Calculated properties

amorphous SiO2 (1.4 free OH per nm²), ligand transfer O* + SOBr2 → O-SOBr* + Br*, which hands Br to a top Si atom (originally bonded to 4 O), 1.45 nm² supercell | r²SCAN+rVV10 (remark: not checked against measurements; one patch of a glass that a learned potential made; the site is in a strained three-membered ring; the surface is metastable, as it has a lower form) | ΔE_ads before reaction (negative if bound): -0.80 eV | energy change from the separated reactants to the product: -1.08 eV
silicon carbide (space group #216), substitutional P on the Si site at the Si core of a Lomer dislocation, Burgers vector 1/2⟨110⟩, line along ⟨110⟩, glide plane (001), core structure: 5/7 ring, one defect per 12.3 Å of line | r2SCAN meta-GGA (remark: the crystal between the cell's cores is strongly sheared) | dNN(P), bulk, q = +1: 1.82 Å | Lowdin charge of P, bulk defect in charge state +1: 1.29 e
pristine α-Al2O3(1-102), ordered monolayer of the phosphonic acid C4H11O3P (R-PO(OH)2 → RPO3H* + H*, R = butyl, H* on a surface anion) | r²SCAN+rVV10 on rev-vdW-DF2 geometries (remark: not checked against measurements; a small difference, which magnifies errors; at one density or more, protons moved, so the layer isn't quite the equation's product) | reaction energy ΔEr per molecule inserted into the monolayer (from 2.74 to 4.11 molecules/nm², negative if downhill): -4.5 eV
added chlorine atom in amorphous Ta4N5, averaged over supercells, no ZPE correction | r2SCAN meta-GGA (remark: not checked against measurements; a most stable site has a host atom moved to another place, and a lower one may have been missed; an unconverged hop may be higher; leaves out a cell with no converged saddle; for H in metallic glasses such barriers are mostly above the measured ones; a learned potential made the glass) | diffusion activation energy: 4.16 eV
NH2/H-terminated GaN(10-10) (one NH2 on each top-layer Ga, one H on each top-layer N), surface N atom (bonded to H and Ga, and to Hf of the adsorbate; level with the adsorbate-free surface's top heavy atom) beside the adsorbed product of the step N-H* + Hf(NMe2)4 → N-Hf(NMe2)3* + HNMe2, surface coverage 1.01 nm⁻² | PBEsol ΔSCF on r²SCAN+rVV10 geometries (remark: its lab check passed, but had no case like this; the product may have lower forms) | N 1s binding energy (referenced to the vacuum level of the adsorbate-free surface, calibrated to one measured line): 400.49 eV | XPS chemical shift of N 1s from the substrate component: -0.75 eV
adsorbate-free Cu (100) facet, surface Cu atom (bonded to 8 Cu, and to Zr of the adsorbate; 0.3 Å below the adsorbate-free surface's top heavy atom) beside intact adsorbed ZrCl4, surface coverage 0.99 nm⁻² | r²SCAN+rVV10 | minimum Cu–Cu bond length: 2.36 Å | longest Cu–Cu bond: 2.52 Å | length of the Cu-Zr bond to the adsorbed species: 2.42 Å
SiH3N(CH3)2 adsorbed on Co/Si-terminated CoSi(100) precovered with 8.5 Cl per nm², 1.17 nm² cell | optB88-vdW//rev-vdW-DF2 (remark: the same calculation in rev-vdW-DF2 missed its lab check on clean surfaces; the surface itself rearranges) | binding energy to the surface (negative if bound): -0.56 eV
oxygen vacancy near the a-HfO2/a-SiO2 interface (model 2), 1.2 Å into the amorphous SiO2 from interface 1, total charge 0, reaction: Si-Si + HF → Si-F + H-Si | r2SCAN meta-GGA (remark: one path at one site in one model; an end point may not be fully relaxed; may include a change elsewhere in the stack; the reactants have a lower arrangement; not checked against measurements) | barrier for the forward reaction: 1.57 eV
polar Pca2₁ ZrO2 with cation-site fractions of 6.25% Zn and 6.25% W, cell and ions relaxed to zero stress, single Zr28Zn2W2O64 SQS cell | r²SCAN+rVV10 (remark: not checked against measurements) | mean high-frequency relative permittivity: 5.16
water-induced splitting of the Si–N linkage of SiF3-N(SiH3)2 (a molecular model of silicon nitride) in aqueous media, in neat water with 6 additional explicit waters, associative route | ωB97M-V/C-PCM//B3LYP-D4 (remark: this method missed its lab check; the vibrations don't confirm a saddle; ωB97M-V's Si-N barriers are far below those from measured etch rates) | free energy of activation ΔG_act (25 °C, max. rise from reactants or any prior minimum): 36.3 kJ/mol | base-10 logarithm of the per-bond Eyring rate (s⁻¹) in neat water at 25 °C: 6.4
reaction Ru(Me-amd)2(CO)2(g) + 4 NH3(g) → Ru(s) + 8 HCN(g) + 2 CO(g) + 11 H2(g), Me-amd: N,N'-dimethylacetamidinate | optB88-vdW//rev-vdW-DF2 (remark: this method missed its lab check, putting depositions too far uphill) | reaction Gibbs energy at 400 °C with all gaseous species at partial pressures of 1 bar: -0.34 eV
N3Ta4 (space group #139), carbon trapped by the nitrogen vacancy, minimum-energy N site, C bound to 6 Ta, vacancy formation energy included, C precursor CH4 liberating H2, N referenced to the pure element | PBEsol on rescaled r²SCAN geometries (remark: not checked against measurements) | heat of solution without zero-point correction: 2.21 eV | ΔE_sol (with r2SCAN ZPE correction): 1.69 eV
gaseous Zr(NHtBu)(OMe)3, name: (tert-butylamido)trimethoxozirconium | ωB97M-V//ωB97X-D3(BJ) (remark: the ion is at best metastable) | Zr(4d) character of the attached electron's orbital at the anion's equilibrium geometry: 44 % | Zr(5s) character of the attached electron's orbital at the anion's equilibrium geometry: 30 % | contribution from outside the free atoms' occupied shells to the extra electron's orbital in the optimised anion: 16 % | RMS radius of the excess-electron orbital in the relaxed anion: 2.4 Å
Si0.5Ge0.5(100) with OH and H coadsorbed at the Si and Ge sites, respectively, of every dimer, on alternate sides of the row, C atom (in C4F6; bonded to 2 C and F) of reacted hexafluorobutadiene (inserted into a surface Ge-Si bond), surface coverage 0.82 nm⁻² | r²SCAN ΔSCF on r²SCAN+rVV10 geometries (remark: its lab check passed, but had no case like this; one random arrangement of the alloy; other products may be lower; less sure, as electrons probably drifted into a level that the hole pulls down) | C 1s binding energy (referenced to the vacuum level of the adsorbate-free surface, calibrated to one measured line): 292.09 eV
adsorbate-free Ni (111) facet, C atom (in C2H5S; bonded to 3 H and C) of reacted EtSH (split into C2H5S (on Ni) and H (on Ni)), surface coverage 1.20 nm⁻² | r²SCAN on r²SCAN+rVV10 geometries (remark: other products may be lower; the hole is probably overscreened in this small cell) | final-state Bader charge of C, including the core-hole charge: -1.13 e | Bader electron gain ΔN of the adsorbate in response to core ionization (overestimates the transferred charge): 0.48
H-covered diamond(001)-2×1, neutral As atom on C's site, 1.01 nm² cell | r²SCAN+rVV10 (remark: this method missed its lab check; a carrier lies partly on the slab's underside; includes a rearrangement of the surface; its electronic state is in doubt; may include the trapping of the dopant's carrier) | ΔE_seg (L9 → L1, surface layer), <0 favourable: -5.70 eV | segregation energy from the ninth to the second atomic layer, negative if favourable: -4.41 eV | segregation energy from the ninth atomic layer to the top atomic layer, with that site's H released to the gas as ½ H2, negative if favourable: -7.83 eV
h-BN (space group P63/mmc), C on N's site next to Si on B's site, at the measured lattice, charge 0, atom: B with 2 N at 1.44 to 1.47 Å and 1 C at 1.47 Å, 1.5 Å from the defect | r²SCAN ΔSCF (remark: such values missed their lab check, which had only other elements) | B 1s binding energy shift with respect to the pristine bulk: -1.20 eV | B 1s initial-state CLS vs. defect-free bulk: -0.95 eV | final-state term of the B 1s CLS (referenced to the defect-free bulk): -0.25 eV
(100)-oriented HfF4 surface, ligand transfer F* + CH3COOH → CH3COO* + HF, which hands CH3COO to a top Hf atom (originally bonded to 6 F), 1.52 nm² supercell | HSE06-D3(BJ)//r²SCAN+rVV10 (remark: r2SCAN+rVV10 missed its lab check on barriers; the product has a lower form) | maximum energy climb along the path through desorption, from any state to a later one: 1.58 eV
elementary step Al(CH3)2(ads) + ZrI4(ads) → Al(CH3)2I(ads) + ZrI3(ads) on Al-terminated D0_23 ZrAl3(110) | harmonic transition-state theory on r²SCAN+rVV10//rev-vdW-DF2 (remark: the same calculation in rev-vdW-DF2 missed its lab check on barriers; close to its periodic image, so may depend on the cell's size; only an estimate, as no saddle converged) | log₁₀(k1/s⁻¹), forward step, per site with θ = 1 for each adsorbed reactant, T = 200 °C: 5.4 | log₁₀(k1/s⁻¹), forward step, per site with θ = 1 for each adsorbed reactant, T = 300 °C: 6.6 | log₁₀(k1/s⁻¹), forward step, per site with θ = 1 for each adsorbed reactant, T = 400 °C: 7.3 | common logarithm of the rate constant of the back reaction in s⁻¹ per site, at 300 °C and unit coverages: 9.5
amorphous oxide of In and Ga in the atomic ratio 3:1, 13 O atoms (those within 4 Å of the defect) at interstitial H (charge -1; as H on metal; nearest metals Ga at 1.6 Å, Ga at 2.9 Å, In at 2.9 Å, In at 3.0 Å and Ga at 3.2 Å) | r2SCAN meta-GGA (remark: not checked against measurements; a learned potential made the glass; usually not the lowest form at this charge; without the cell's charged background, about 0.2 eV higher per unit of positive charge) | mean O 1s binding energy shift in the initial-state approximation, relative to the same atoms without the defect: -0.14 eV
gaseous Pt(OH)(hfac), name: (hexafluoroacetylacetonato)(hydroxo)platinum | ωB97M-V//ωB97X-D3(BJ) | cation energy change on optimisation from the neutral molecule's geometry: -0.50 eV | change in anion energy upon geometry optimization from the neutral structure: -0.57 eV
amorphous In-Ga-Zn oxide (In:Ga:Zn = 1:1:2), Zn atom (bonded to 3 O; to 4 O without the defect; 2.57 Å from the defect) at an O vacancy with one H 4.3 Å away (charge -1; as H on metal; the missing O was bonded to 2 In and 2 Zn; the metals nearest to the vacant site are In at 1.7 Å, Zn at 1.9 Å, Zn at 2.0 Å, Zn at 2.6 Å and Zn at 3.3 Å) | LAK on r²SCAN geometries (remark: such values missed their lab check; a learned potential made the glass; it may ionize in a larger cell; metals trap two of the electrons, and in HSE06 such forms are almost never as stable as charge +1; includes a lasting rearrangement of the glass) | zinc-67 quadrupolar coupling C_Q: 57.1 MHz
Cu diffusion along the coincidence-site-lattice interface between Ir(111) and O-terminated α-quartz SiO2(0001), 13:4 supercell match, relative rotation 13.9°, with the strain (-0.4% and -0.4%) applied to SiO2 | RPBE (remark: the same calculation in r2SCAN missed its lab check; an idealized interface) | Q = E_f + Em along [-101] (E_f = 0 if no defect must form): 1.36 eV | Q = E_f + Em along [1-21] (E_f = 0 if no defect must form): 1.36 eV | change in diffusion activation energy from bulk to boundary (direction of lowest activation energy): -2.45 eV | lowest grain-boundary diffusion activation energy relative to bulk, including the segregation energy: -3.54 eV
reaction Pt(CH3)3(Cp)* → Pt(cyclo[CCHCHCHCH])(CH3)3* + H* on Si-terminated PtSi(011) (axes b < a < c) precovered with 15.8 Si per nm², supercell area of 1.58 nm² | r²SCAN+rVV10//rev-vdW-DF2 (remark: the same calculation in rev-vdW-DF2 missed its lab check on clean surfaces' barriers; the search may have missed a lower arrangement of the layer; the barrier may be far too high, as the top wasn't joined to the reactant; no saddle, as the path falls straight to the products) | proposed-path barrier height above the adsorbed initial state: 0.76 eV | maximum energy along the proposed reaction path, relative to the gas-phase reactant: 0.08 eV
wurtzite AlN with Mg on 16.7% of the cation sites and Si on 16.7% of the cation sites, (0001) film at +2% biaxial strain, one quasi-random Al32Mg8Si8N48 cell, uniform polarization reversal through the layered hexagonal structure | DFT-LDA (remark: not checked against measurements) | energy barrier for polarization reversal: 262.8 meV per formula unit | total energy change on polarization reversal with the dopant configuration frozen: 0.7 meV per formula unit | Ps = ΔP/2 along the c axis: 125.5 μC/cm2
near-interfacial oxygen vacancy in the SiO2/GaN(1-100) system, site in the amorphous SiO2 film, 5.4 Å off interface 1, CN = 2 (Si) | HSE06 hybrid DFT (remark: one site in one model; shallow levels aren't counted) | equilibrium trap charge state with the Fermi level at Ev of GaN: 2 e | stable charge q at the GaN conduction-band edge Fermi level position: 0.00 e
the aqueous conversion of [Ti(C7H4O3)(OH)4]²⁻ (octahedral, singlet, ligand bound by 1 carboxyl O and 1 phenolic O) to [TiO(C7H4O3)(OH)2]²⁻ (square pyramidal, singlet, ligand bound by 1 carboxyl O and 1 phenolic O), balanced by liquid water; ligand, in any protonation state: salicylate | LC-ωPBE-D3(BJ)/SMD//B3LYP-D4 with no outer waters (remark: not checked against measurements) | Gibbs energy change under standard-state conditions at 25 °C: -28.2 kJ/mol
adsorbed layer of PF3 on Al-terminated Ni2Al3(10-11), supercell area of 1.21 nm² | rev-vdW-DF2 (remark: at best metastable in rev-vdW-DF2; a lone adsorbate has a lower form) | Φ(θ = 0.8 nm⁻²): 3.98 eV | adsorbate Bader charge, averaged over the adlayer, at 0.8 adsorbates/nm²: -0.36 e
bare MgO(100), N atom (bonded to 2 C and Sn) of intact adsorbed Sn(NMe2)4, coverage 0.71 per nm² | r²SCAN on r²SCAN+rVV10 geometries | Bader charge on N in the ground state: -1.30 e | final-state Bader charge of N, including the core-hole charge: -1.20 e | Bader electron gain ΔN of the adsorbate in response to core ionization (overestimates the transferred charge): 0.13
adsorbate-free Ti (0001) facet, C atom (in C2H5S; bonded to 3 H and C) of reacted EtSH (split into C2H5S (on Ti) and H (on Ti)), surface coverage 0.84 nm⁻² | r²SCAN+rVV10 (remark: other products may be lower) | bond distance R(C–H): 1.09 Å | d(C–C): 1.51 Å | height along the surface normal, measured from the adsorbate-free slab's topmost heavy atom: 4.0 Å
2×2 Si(111) (adatoms plus rest atoms), clean, etch step SF4(g) → F (on 1 Si) + SF3 (on 1 Si) (SF4 breaking its S-F bond), 1.54 nm² supercell | RPBE//r²SCAN+rVV10 (remark: not checked against measurements) | ΔE_ads before reaction (negative if bound): -0.04 eV | energy change from the separated reactants to the product: -3.06 eV
MgZn3Se4 (space group P-43m), As on Mg's site, an ordered alloy | r2SCAN meta-GGA | dNN(As–Se) at q = +2: 2.52 Å | As displacement from the ideal lattice site, charge state +2: 0.01 Å | dNN(As–Se) at q = 0: 2.60 Å | As displacement from the ideal lattice site, charge state 0: 0.66 Å | dNN(As–Zn) at q = -1: 2.44 Å | As displacement from the ideal lattice site, charge state -1: 0.82 Å